First-principles data

crystal	space group	functional	exfoliation energy per unit area at the RPA level [meV/Å²]
orthorhombic C2O	Cmcm	the RPA on parting layers (on PBEsol's orbitals, with r²SCAN+D4's spacing and relaxation)	15.1
trigonal Mg2Al2S5	P-3m1	the RPA on parting layers (on PBEsol's orbitals, with r²SCAN+rVV10's spacing and relaxation)	11.3
monoclinic ZnSb2F8	C2/m	the RPA on parting layers (on PBEsol's orbitals, with r²SCAN+rVV10's spacing and relaxation)	17.6
rhombohedral AlGeTe	R-3m	the RPA on parting layers (on PBEsol's orbitals, with r²SCAN+rVV10's spacing and relaxation)	13.0
triclinic ZrSn2F8	P-1	the RPA on parting layers (on PBEsol's orbitals, with r²SCAN+rVV10's spacing and relaxation)	9.4
rhombohedral Bi2MgTe4	R-3m	the RPA on parting layers (on PBEsol's orbitals, with r²SCAN+rVV10's spacing and relaxation)	17.0
β-ZrNCl	-	the RPA on parting layers (on PBEsol's orbitals, with r²SCAN+D4's spacing and relaxation)	11.3
rhombohedral Ag2PtF6	R-3	the RPA on parting layers (on PBEsol's orbitals, with r²SCAN+D4's spacing and relaxation)	16.1